Computed values

Task: estimate the DFT-r2SCAN result for Au$_3$PTe$_4$ [I$\bar{4}$2m, tetragonal].
Answer: formation energy from the elements 0.06 eV atom⁻¹